## Ca2GaGe in Amm2
r2SCAN meta-GGA results
resistivity ρ at 300 K: 36.5 μΩ·cm

## Bi<sub>2</sub>Ge<sub>2</sub>O<sub>7</sub> in No. 12, at 12 GPa
DFT-LDA results
volume per atom: 11.8 Å³ per atom

## Hf3Si2 in P4/mbm, -2% biaxial strain in the (110) plane
MACE-MPA-0 (machine-learned potential) results
volume per atom: 17.4 Å³ per atom

## MgSc<sub>3</sub>Mn<sub>2</sub> in No. 123, on the lattice of MgSc3Ru2
r2SCAN meta-GGA results
remark: doubtful; without LO-TO splitting
highest phonon wavenumber at q = 0 (without LO–TO splitting): 287 cm^-1

## BaSrPd<sub>2</sub>As<sub>2</sub> in No. 164
optB88-vdW results
D(E) averaged from about 0.2 eV below to about 0.2 eV above E<sub>F</sub>: 0.778 states/eV per atom

## TiZrTaSe<sub>6</sub> in No. 156, +1.5% biaxial strain in the (0001) plane
r2SCAN-L results
D(E) averaged from about 0.2 eV below to about 0.2 eV above E<sub>F</sub>: 0.407 states/eV per atom

## NbRuRhAl in No. 119, on the lattice of NbRuNiAl
HSE06 hybrid DFT results
lowest zone-center optical phonon frequency (negative if imaginary): 166.8 cm^-1

## Lu<sub>2</sub>WO<sub>6</sub> in No. 121
PET-MAD-S 1.6 (machine-learned potential) results
elastic stiffness constant C<sub>44</sub>: 37.96 GPa
Poisson's ratio ν<sub>H</sub> in the Hill approximation: 0.353
polycrystalline longitudinal sound velocity: 4.801 km s⁻¹
isotropic aggregate V<sub>S</sub>: 2.286 km s⁻¹
Debye temperature derived from elastic moduli: 321.4 K